Computed values

Crystal; Space group; Theory; Result
LaMnAlGe2; I-4m2; DFT-r2SCAN; "distance between the nearest aluminum and germanium atoms 2.58 Å; distance between the nearest manganese and germanium atoms 2.58 Å; distance between the nearest lanthanum and germanium atoms 3.23 Å"
TlRuF₆; R-3m, #166; DFT-r2SCAN; "distance between the nearest ruthenium and fluorine atoms 1.87 Å; distance between the nearest thallium and fluorine atoms 2.93 Å"
RbNbO(SO4)2; Pnma; DFT-r2SCAN; "distance between the nearest sulfur and oxygen atoms 1.43 Å; distance between the nearest niobium and oxygen atoms 1.69 Å; distance between the nearest rubidium and oxygen atoms 2.77 Å"
YScMn2Si2C; Cm; DFT-r2SCAN; "distance between the nearest manganese and carbon atoms 1.85 Å; distance between the nearest manganese and silicon atoms 2.36 Å; distance between the nearest scandium and carbon atoms 2.42 Å; distance between the nearest yttrium and carbon atoms 2.55 Å"
BaSr4Ca5; P4/mmm; DFT-r2SCAN; "distance between the nearest strontium and calcium atoms 4.00 Å; distance between the nearest barium and calcium atoms 4.13 Å"
CaZrP₂; R-3m, #166; DFT-r2SCAN; "distance between the nearest zirconium and phosphorus atoms 2.68 Å; distance between the nearest calcium and phosphorus atoms 2.88 Å"
Ni₂RhTe₃; P2₁/m, #11; r2SCAN+rVV10; "distance between the nearest nickel and tellurium atoms 2.43 Å; distance between the nearest rhodium and tellurium atoms 2.62 Å"
RaThP2; R-3m; r2SCAN+rVV10; "distance between the nearest thorium and phosphorus atoms 2.94 Å; distance between the nearest radium and phosphorus atoms 3.36 Å"
Ti₂Rh₅Al; Pbam, #55; DFT-r2SCAN; "distance between the nearest rhodium and aluminum atoms 2.51 Å; distance between the nearest titanium and rhodium atoms 2.62 Å"
Ti2Co12P7; P-6; DFT-r2SCAN; "distance between the nearest cobalt and phosphorus atoms 2.11 Å; distance between the nearest titanium and phosphorus atoms 2.69 Å"
CaP₃ (calcium triphosphide); C2/m, #12; DFT-r2SCAN; "P–P nearest-neighbor distance 2.19 Å; distance between the nearest calcium and phosphorus atoms 2.91 Å"
C10H18Cl2N2O4Zn; C2/c; r2SCAN+rVV10; "distance between the nearest nitrogen and hydrogen atoms 1.03 Å; distance between the nearest hydrogen and carbon atoms 1.09 Å; distance between the nearest carbon and oxygen atoms 1.24 Å; distance between the nearest zinc and oxygen atoms 1.96 Å; distance between the nearest zinc and chlorine atoms 2.24 Å"
La₂Co₃Sn; R-3m, #166; DFT-r2SCAN; "Co–Co nearest-neighbor distance 2.71 Å; distance between the nearest cobalt and tin atoms 2.84 Å; distance between the nearest lanthanum and cobalt atoms 3.13 Å"
Zr₂Ni₂Ga; P4/mbm, #127; DFT-r2SCAN; "Ni–Ni nearest-neighbor distance 2.47 Å; distance between the nearest zirconium and nickel atoms 2.57 Å; distance between the nearest nickel and gallium atoms 2.75 Å"
Ta2IrSi2; C2/m; DFT-r2SCAN; "Si–Si nearest-neighbor distance 2.33 Å; distance between the nearest iridium and silicon atoms 2.34 Å; distance between the nearest tantalum and silicon atoms 2.62 Å"
CePtAl₄Ge₂; R-3m, #166; DFT-r2SCAN; "distance between the nearest platinum and aluminum atoms 2.52 Å; distance between the nearest aluminum and germanium atoms 2.59 Å; distance between the nearest cerium and germanium atoms 3.05 Å"